Calculated properties

[r2SCAN+SOC] GeSi (Pmma, #51): calculated E_gap = 0.53 eV [expt.: Si0.5Ge0.5 (alloy, amorphous): optical gap = 1.43 eV (film, hydrogenated a-Si,Ge:H, about 50 at.% Ge, magnetron sputtered, Tauc plot)]
[r²SCAN] YFe2Ga2C (P4/mmm): lowest zone-center optical phonon frequency (negative if imaginary) = 133.7 1/cm